DFT results

## LiBaBiI3Cl3 [P1]
DFT (PBEsol) results
mean distance from I to its 3 nearest neighbours: 3.201 Å

## LiBaBiI5Cl [P1]
DFT (PBEsol) results
mean distance from I to its 3 nearest neighbours: 3.162 Å